DFT results

Si2N3H (space group Cmc21); r2SCAN+rVV10; ΔHf: -1.1 eV atom⁻¹
HfCs2O3 (space group Cmcm); r2SCAN; net magnetization: 0.0 Bohr magnetons per atom
beta-PtO2 (space group Pnnm); AFQMC on cohesion (against r2SCAN); change in cohesive energy on going from DFT to auxiliary-field QMC: -0.02 eV atom⁻¹
Zn2SrO3 (space group Cmc21); r2SCAN; net magnetization: 0.0 Bohr magnetons per atom
InSb2Se3 (space group P-3m1); HSE06; calculated energy band gap: 0.0 eV
Al4FeMn3 (space group P4/mmm); r2SCAN; volume: 14 A^3/atom
C6N4 (space group P21/c); G0W0 from r2SCAN; calculated min. direct gap (G0W0, incl. SOC): 4.87 eV; calculated offset of the smallest direct gap above the band gap in G0W0 with SOC: 0.06 eV
YAl3N4 (space group Cm); evGW0; calculated energy band gap: 4.2 eV
BeSnP2 (space group I-42d); G0W0 with spin-orbit coupling; calculated energy band gap: 1.8 eV
wolframite-type MoMgO4; r2SCAN; density ρ: 4.69 g/cm³; E_compound − E_competing phases: 6 meV/atom; cohesion energy: 5.60 eV atom⁻¹
Cu2CdSiSeS3 (space group Cm); r2SCAN; density ρ: 4.63 g/cm³; E_compound − E_competing phases: 14 meV/atom; cohesion energy: 3.71 eV atom⁻¹
LaNaO2 (space group I41/amd); HSE06; ΔHf: -2.7 eV atom⁻¹
BiIrZr (space group F-43m); r2SCAN; compression modulus: 146 GPa
Na2H4Te2O7 (space group P-1); diffusion Monte Carlo on cohesion (with LDA's fixed nodes, against r2SCAN+rVV10); DMC correction to the cohesive energy: -0.14 eV atom⁻¹
TiBe (space group Pm-3m), (211) surface; r2SCAN; specific surface energy: 2.8 J/m^2
ZnFe3B2 (space group C2/m); r2SCAN; compression modulus: 186 GPa